Simulation summary

B-Ta2O5 (C2/c), Pb on Ta's site / DD-RSH-CAM (remark: this method missed its lab check) / lower limit of the stable charge states: -3 e